DFT results

Compound	Space group	System	Theory	Remark	Result
Ni3Al (trinickel aluminide)	Pm-3m	interstitial N, N2 partial pressure of 1 bar, provided no compound precipitates	r2SCAN+rVV10 on rescaled r2SCAN geometries	not checked against measurements; run without spin, though r2SCAN would give the crystal moments	log10 of the nitrogen solubility (atoms per host atom) at 400 °C -2.5; log10 of the nitrogen solubility (atoms per host atom) at 800 °C -3.5
Ta (tantalum)	Im-3m	N bound to a monovacancy, vacancies in thermal equilibrium, NH3 and H2 partial pressures of 1 bar each, neglecting compound formation	PBEsol on rescaled r2SCAN geometries	not checked against measurements	log10 of the nitrogen solubility (atoms per host atom) at 100 °C -10.5; log10 of the nitrogen solubility (atoms per host atom) at 400 °C -4.7